DFT results

Calculations on orthorhombic Ag₄YSi₂ (space group Cmmm, orthorhombic) with r2SCAN yield a width of hyperbolic range of 0.00 eV and a mean interband ε2 from 800 to 2500 nm of 32.
Calculations on orthorhombic CuPtSb (space group Cmce, orthorhombic) with r2SCAN yield a width of hyperbolic range of 0.00 eV and a mean interband ε2 from 800 to 2500 nm of 54.
Calculations on monoclinic YCaSr₂Te₄ (space group P2/m, monoclinic) with r2SCAN+rVV10 yield a width of hyperbolic range of 0.00 eV and a mean interband ε2 from 800 to 2500 nm of 0.81.
Calculations on hexagonal Al₃Cu₂FeTi₃ (space group P6̄2m, hexagonal) with r2SCAN yield a width of hyperbolic range of 0.00 eV and a mean interband ε2 from 800 to 2500 nm of 37.
Calculations on hexagonal Ni₃Mg₂P (space group P6₃/mmc, hexagonal) with r2SCAN yield a width of hyperbolic range of 0.00 eV and a mean interband ε2 from 800 to 2500 nm of 42.
Calculations on orthorhombic SnNi₃ (space group Pmmn, orthorhombic) with r2SCAN yield a width of hyperbolic range of 0.00 eV and a mean interband ε2 from 800 to 2500 nm of 37.
Calculations on Sr3In2Sn (space group Cmmm) with r2SCAN yield a width of hyperbolic range of 0.00 eV and a mean interband ε2 from 800 to 2500 nm of 40.
Calculations on SnBi (space group Fmmm) with r2SCAN+rVV10 yield a width of hyperbolic range of 0.00 eV and a mean interband ε2 from 800 to 2500 nm of 61.
Calculations on tetragonal Ag₈Pd₄Sr (space group I4/mmm, tetragonal) with r2SCAN yield a width of hyperbolic range of 0.00 eV and a mean interband ε2 from 800 to 2500 nm of 34.
Calculations on Cu6ZnGa2 (space group C2/m) with r2SCAN yield a width of hyperbolic range of 0.00 eV and a mean interband ε2 from 800 to 2500 nm of 22.
With r2SCAN, we obtain for Y2AgZnAs2O2 (space group P-4m2) a width of hyperbolic range of 0.92 eV and a mean interband ε2 from 800 to 2500 nm of 5.2.
Calculations on Mg3Cu4Ga4 (space group Immm) with r2SCAN yield a width of hyperbolic range of 0.00 eV and a mean interband ε2 from 800 to 2500 nm of 50.
Calculations on Sc3ZrRu2 (space group P4/mmm) with r2SCAN yield a width of hyperbolic range of 0.00 eV and a mean interband ε2 from 800 to 2500 nm of 32.
Calculations on La3Ag9Zn2 (space group Immm) with r2SCAN yield a width of hyperbolic range of 0.00 eV and a mean interband ε2 from 800 to 2500 nm of 46.
Calculations on hexagonal In₃Cu₂IrMg₃ (space group P6̄2m, hexagonal) with r2SCAN yield a width of hyperbolic range of 0.00 eV and a mean interband ε2 from 800 to 2500 nm of 62.
With r2SCAN, we obtain for monoclinic MoAs₂S (space group C2/m, monoclinic) a width of hyperbolic range of 0.29 eV and a mean interband ε2 from 800 to 2500 nm of 14.
With r2SCAN, we obtain for hexagonal CdCuPr (space group P6̄2m, hexagonal) a width of hyperbolic range of 0.00 eV and a mean interband ε2 from 800 to 2500 nm of 38.
Calculations on orthorhombic Au₃Sr₂As (space group Fmmm, orthorhombic) with r2SCAN yield a width of hyperbolic range of 0.12 eV and a mean interband ε2 from 800 to 2500 nm of 19.
With r2SCAN, we obtain for trigonal In₂Mg₃Ca₄ (space group P3̄m1, trigonal) a width of hyperbolic range of 0.00 eV and a mean interband ε2 from 800 to 2500 nm of 36.
With r2SCAN, we obtain for rhombohedral Ni₄YP₂ (space group R3̄m, rhombohedral) a width of hyperbolic range of 0.00 eV and a mean interband ε2 from 800 to 2500 nm of 30.
Calculations on tetragonal Ga₁₆Rh₃Y₄ (space group P4/mmm, tetragonal) with r2SCAN yield a width of hyperbolic range of 0.00 eV and a mean interband ε2 from 800 to 2500 nm of 33.
Calculations on hexagonal ZnZr₂N (space group P6₃/mmc, hexagonal) with r2SCAN yield a width of hyperbolic range of 0.02 eV and a mean interband ε2 from 800 to 2500 nm of 26.
Calculations on orthorhombic Ni₂LaBa (space group Amm2, orthorhombic) with r2SCAN yield a width of hyperbolic range of 0.00 eV and a mean interband ε2 from 800 to 2500 nm of 33.
With r2SCAN+rVV10, we obtain for SnTe2 (space group R-3m) a width of hyperbolic range of 0.00 eV and a mean interband ε2 from 800 to 2500 nm of 32.
Calculations on Mg3Sn (space group P63/mmc) with r2SCAN yield a width of hyperbolic range of 0.00 eV and a mean interband ε2 from 800 to 2500 nm of 52.
With r2SCAN, we obtain for SrNi3Sn2 (space group P63/mmc) a width of hyperbolic range of 0.00 eV and a mean interband ε2 from 800 to 2500 nm of 19.
With r2SCAN+rVV10, we obtain for hexagonal Bi₄GaIn₆ (space group P6̄m2, hexagonal) a width of hyperbolic range of 0.00 eV and a mean interband ε2 from 800 to 2500 nm of 105.
With r2SCAN, we obtain for orthorhombic Rh₂MgSr₂ (space group Immm, orthorhombic) a width of hyperbolic range of 0.00 eV and a mean interband ε2 from 800 to 2500 nm of 16.
With r2SCAN, we obtain for orthorhombic InZnPdIr (space group Pmmm, orthorhombic) a width of hyperbolic range of 0.00 eV and a mean interband ε2 from 800 to 2500 nm of 24.
Calculations on Sc4Pt2Zn5 (space group P2/m) with r2SCAN yield a width of hyperbolic range of 0.00 eV and a mean interband ε2 from 800 to 2500 nm of 48.
With r2SCAN, we obtain for trigonal Al₂ZnAu₂Ca (space group P3̄m1, trigonal) a width of hyperbolic range of 0.58 eV and a mean interband ε2 from 800 to 2500 nm of 25.
With r2SCAN, we obtain for orthorhombic RhZr₂Si (space group Amm2, orthorhombic) a width of hyperbolic range of 0.00 eV and a mean interband ε2 from 800 to 2500 nm of 37.